r2SCAN+rVV10 gives Tl3CS3Cl (R3m, rhombohedral) an E_form of -0.37 eV per atom.

r2SCAN gives LaRh2Ge2 (I4/mmm, tetragonal) an E_form of -0.97 eV per atom.